[DFT (PBEsol)] Ba2NiCrO6 (P4/mmm): formation energy from the elements = -2.01 eV/atom
[PBE+D3(BJ)] W3MoSe8 (Imm2), -2.25% biaxial strain in the (010) plane, other dimensions held: mean nearest-neighbour distance = 2.519 Å, distance from selenium to the closest atom in its first coordination shell = 2.515 Å, d_max from Se to its first coordination shell = 2.523 Å